Task: estimate the r²SCAN result for trigonal Al2As2Ir3Pt2RbZr2 (space group P-3m1, No. 164).
Answer: volume 19.0 Å³/atom

Task: estimate the r²SCAN result for Fe3Ge4As3 (space group Im-3m).
Answer: volume 14.4 Å³/atom

Task: estimate the r²SCAN result for triclinic As2MgO5 (space group P-1, No. 2).
Answer: volume 15.9 Å³/atom

Q: What does PBEsol give for orthorhombic ordered TiGe0.5Si1.5 (space group Pmma, No. 51)?
A: The volume is 14.4 Å³/atom.

Q: What does r²SCAN give for Ge2Ta9S6 (space group P-62m)?
A: The volume is 18.1 Å³/atom.

Q: What does r²SCAN give for VO2F (space group Cc)?
A: The volume is 12.1 Å³/atom.

Task: estimate the r²SCAN result for hexagonal AuC2V3 (space group P63/mmc, No. 194) (no spin).
Answer: volume 11.2 Å³/atom

Q: What does r²SCAN give for tetragonal HgMg24O32Zn7 (space group P4/mmm, No. 123)?
A: The volume is 9.6 Å³/atom.